Calculated properties

When the (110) surface of Ca6PbSiO2 (Fm-3m) is calculated with r2SCAN (remark: on (110), N next to Ca, H to Ca and O), the energy barrier for NH3 dissociation from the molecularly adsorbed state (r²SCAN) is 0.37 eV and the E_TS(NH3 dissociation, r²SCAN) is -0.41 eV. When Sr4Th3Sn2As8 (R-3m) is calculated with HSE06, the calculated bandgap is 0.06 eV.